According to r²SCAN on HSE06 geometries, the complex formed by Zr substituting for Ga and Ca substituting for Ga in beta-Ga2O3 (charge +1, spin 1/2, on the Ga site with 6 O at a mean 2.00 Å and the Ga site with 6 O at a mean 2.00 Å, about C1 symmetry, nucleus: Ga with 6 O at 1.94 to 2.08 Å, 4.35 Å from the atom with the most spin) (remark: the isotropic part lacks core polarization; in a test radical the isotropic part was over 25% off the all-electron value) has an isotropic ⁶⁹Ga hyperfine coupling a of -15.2 MHz and an axial ⁶⁹Ga hyperfine coupling b (A∥ = a + 2b) of 0.86 MHz.
According to r²SCAN+rVV10//rev-vdW-DF2, I transfer from adsorbed SiClI2 to the Ni/Si-terminated NiSi(010) surface (unit cell with b < a < c) to give SiClI* and I* (remark: not checked against measurements) has a reaction energy (each species adsorbed separately) of -1.07 eV.